First-principles data

PET-OMAD-S (machine-learned potential) run on C₄N₃OTi₈ in R3̄m, boron dopant on a carbon site (site 1 of 2), substitution level 1/8 finished: substitution energy = 1.25 eV
r2SCAN run on Al₈Mo₃ in C2/m, cadmium dopant on an aluminum site (site 2 of 4), substitution level 1/24 finished: substitution energy = 1.59 eV